First-principles data

Formula; Symmetry; Case; Method; Remark; Result
diamond cubic elemental silicon; Fd-3m; Pt–Li defect pair (Pt_Si–Li_i), charge +1, atom: Li with 9 Si at 2.44 to 2.73 Å and 1 Pt at 2.55 Å, part of the defect; PBEsol ΔSCF on r²SCAN geometries; "such values missed their lab check, which had only other elements; the ground state's spin is unsure; one k-point can split like atoms by about 0.3 eV"; ΔE_B(Li 1s) relative to Li_i (q = +1) -0.66 eV
α-gallium mononitride; -; Ge–Li defect pair (Ge_Ga–Li_Ga), charge -1, atom: Li with 4 N at 2.01 to 2.09 Å, part of the defect; PBEsol ΔSCF on r²SCAN geometries; such values missed their lab check, which had only other elements; Li 1s core-level shift with respect to Li_Ga in the -2 charge state 0.50 eV
baddeleyite-type hafnium(IV) oxide; -; Ba–Li defect pair (Ba_Hf–Li_i), charge -1, atom: Li with 5 O at 1.83 to 2.27 Å and 4 Hf at 2.62 to 2.78 Å, part of the defect; HSE06 ΔSCF on r²SCAN geometries; such values missed their lab check, which had only other elements; Li 1s core-level shift with respect to Li_Hf in the -3 charge state 0.34 eV
wurtzite AlN; P63mc; Li on Al's site next to a vacancy of N, charge +1, atom: Li with 3 N at 1.92 to 1.95 Å, part of the defect; r²SCAN ΔSCF; such values missed their lab check, which had only other elements; "Li 1s core-level shift with respect to Li_Al in the -2 charge state 1.82 eV; initial-state contribution to the Li 1s core-level shift relative to substitutional Li on the Al site in charge state -2 1.79 eV; final-state contribution to the Li 1s core-level shift relative to Li on the Al site in charge state -2 0.03 eV"